tetragonal Ti₂Co₂IrPtZn₂ (space group P-4m2, #115) by DFT-r2SCAN => d(log moment)/d(log volume) 1.57, hydrostatic bulk modulus 190 GPa